compound  symmetry  method  remark  electron effective mass [m_e]
CdPb₇Te₈  Pmmm  PBEsol  -  0.16
Nb₂InYO₈  P2  r2SCAN  -  1.97
VOCl₂Br  C2/m  r2SCAN-L  doubtful  2.33
Ba₃B₂Hf₃O₁₂  P6̄2m  LDA  -  0.65
LiAlSnPbO6  R3  PBEsol  -  0.30
Cd₂MgSTe₂  Cm  LDA  -  0.11
Al₅P₂As₃  R3m  optB88-vdW  -  0.33
GaInZnTeS₃  P1  r2SCAN  -  0.20
Au₂CaGeS₂Se₂  C2  r2SCAN+D3(BJ)  -  0.33
B₂NP  P4̄m2  r2SCAN  -  0.31
InAlNa₄I₆  C2/m  OFR2  doubtful  0.32
GaPSiS  P3m1  r2SCAN+D3(BJ)  -  0.45
Zn₃BeTe₂S₂  C2  r2SCAN+D3(BJ)  -  0.18
Mo₂CaSrO₈  I4̄  r2SCAN  -  2.73
LiCsTeBrCl₅  P1  LAK  -  1.74
YSeF (yttrium fluoroselenide)  P4/nmm  r2SCAN  -  0.72